Simulation summary

PBE gives Tb2Co21B6 in Fm-3m a cell volume per atom of 10.5 Å³/atom. PBE+U gives LiNaNi$_2$O$_3$ in P2$_1$2$_1$2$_1$ a total magnetic moment per atom of 0.00 Bohr magnetons per atom. PET-OMAD-S (machine-learned potential) predicts that SSn$_3$Te$_2$ in P$\bar{3}$m1 (P$\bar{3}$m1 chemical order, 17% hetero-pairs) has a cell volume per atom of 28.3 Å³/atom. PET-OMat-S (machine-learned potential) gives a sheet of Bi2SSeTe (+0.75% biaxial strain in its plane) a lowest optical-branch frequency at the BZ center (negative for an imaginary mode) of 38.81 cm-1.